formula	method	remark	adsorption energy (negative values indicate binding) [eV]	formation energy referenced to solid Mo and gas-phase HI, H₂O and H₂ [eV]
MoOI* on Mo(321)	rev-vdW-DF2	this method missed its lab check	-7.55	-4.11